Computed values

crystal, space group, functional, mixing enthalpy with respect to Cm BiSb3Se6 and Cm BiSb3S6 [meV atom⁻¹]
BiSb3Se2S4, No. 6, rev-vdW-DF2, -6.612